[DFT (PBE)] AgCl [F-43m], +2% uniaxial strain along [110]: strain energy = 0.359 meV per atom, stress along the uniaxial loading direction (positive for tension) = 0.226 GPa
[DFT (LDA)] rhombohedral Na₂TaNbO₆ [R3̄, #148], uniaxial strain ∥ [0001]: -3%: strain energy = 7.038 meV per atom, stress along the uniaxial loading direction (positive for tension) = -6.557 GPa